| Formula | Space group | Case | Theory | Result |
|---|---|---|---|---|
| orthorhombic ordered Si0.5Ge0.5 | Imm2 | +1.6% uniaxial strain along [100], other dimensions held | Tersoff (force field) | strain energy per atom 2.833 meV/atom; uniaxial stress σ (positive in tension) 2.643 GPa |
| rhombohedral ScIn3O6 | R3 | +1.5% biaxial strain in the (0001) plane | PET-OMat-S (machine-learned potential) | strain energy per atom 5.302 meV/atom; average in-plane normal stress (+ tensile, − compressive) 4.269 GPa |
| monoclinic HfZr2O6 | C2 | -2.4% uniaxial strain along [100] | PET-OMat-S (machine-learned potential) | strain energy per atom 1.194 meV/atom; uniaxial stress σ (positive in tension) -0.596 GPa |
| ordered Hf0.5Zr0.5Se2 | - | ultrathin sheet, +0.8% biaxial strain in its plane | DFT-PBEsol | strain energy per atom 1.275 meV/atom; mean in-plane stress (σxx + σyy)/2 (negative in compression) 0.649 N/m |
| tetragonal BeTeO4 | I-4 | +3.6% shear strain between [100] and [001] | DFT-PBEsol | strain energy per atom 1.032 meV/atom; τ_shear 0.629 GPa |
| rhombohedral CdNiSe2 | R3m | -0.8% biaxial strain in the (0001) plane | PET-OMat-S (machine-learned potential) | strain energy per atom 0.683 meV/atom; average in-plane normal stress (+ tensile, − compressive) -0.394 GPa |
| orthorhombic ordered Sn0.1Si0.4Ge0.5 | Imm2 | +4.5% shear strain between [001] and [100] | GFN1-xTB (tight binding) | strain energy per atom 6.470 meV/atom; τ_shear 1.926 GPa |
| PX-phase PbTiO3 | - | +1.5% biaxial strain in the (001) plane | DFT-PBEsol | strain energy per atom 1.268 meV/atom; average in-plane normal stress (+ tensile, − compressive) 1.235 GPa |
| tetragonal Si2CGe | I-42d | +1% biaxial strain in the (001) plane | DFT-PBEsol | strain energy per atom 2.075 meV/atom; average in-plane normal stress (+ tensile, − compressive) 2.250 GPa |
| chalcopyrite AgGaSe2 | I-42d | -1.2% biaxial strain in the (001) plane | DFT-PBEsol | strain energy per atom 1.271 meV/atom; average in-plane normal stress (+ tensile, − compressive) -0.706 GPa |
| rhombohedral ordered AlP0.5As0.5 | R3m | +3.6% biaxial strain in the (0001) plane | GFN1-xTB (tight binding) | strain energy per atom 23.00 meV/atom; average in-plane normal stress (+ tensile, − compressive) 4.489 GPa |
| CdHgBe3Se5 | Imm2 | +1.2% uniaxial strain along [100] | MACE-MPA-0+D3(BJ) (machine-learned potential) | strain energy per atom 0.722 meV/atom; uniaxial stress σ (positive in tension) 0.909 GPa |
| hexagonal SnC | P63mc | -0.8% uniaxial strain along [1-100] | PET-MAD-S 1.6 (machine-learned potential) | strain energy per atom 0.720 meV/atom; uniaxial stress σ (positive in tension) -1.802 GPa |
| monoclinic Ir2B3 | C2/m | +1.5% uniaxial strain along [001] | PET-OMAD-S (machine-learned potential) | strain energy per atom 1.749 meV/atom; uniaxial stress σ (positive in tension) 3.733 GPa |
| hexagonal CoCu | P63/mmc | +1.5% biaxial strain in the (0001) plane, other dimensions held | MACE-MPA-0 (machine-learned potential) | strain energy per atom 7.097 meV/atom; average in-plane normal stress (+ tensile, − compressive) 6.325 GPa |
| cubic CuCr2O4 | - | -0.75% biaxial strain in the (111) plane | PET-OMat-S (machine-learned potential) | strain energy per atom 0.958 meV/atom; average in-plane normal stress (+ tensile, − compressive) -1.657 GPa |